First-principles data

According to DFT (PBEsol), the point defect As_{O} in pyrite-type zinc dioxide (1 in 32) has a total spin moment m_s of the cell of 1 μ_B and a largest local magnetic moment (spin contribution) of 0.103 μ_B.
According to DFT (PBEsol), K substituting for Ca in CaCuO2 (P4/mmm) (1 in 8) has an electronic density of states near the Fermi level (within about 0.4 eV) of 0.277 states/eV per atom.
According to DFT (r2SCAN), a neutral H interstitial in Sc3InS (Pm-3m) (40-atom cell) has a largest displacement of a host atom of 0.206 Å.
According to HSE12+SOC, LiMgRh2Zn2 (P1) (remark: doubtful: it includes the strain energy of another functional's geometry) has a ΔH_mix relative to MgRhZn (Amm2) and LiRhZn (Amm2) of 0.707 meV atom⁻¹.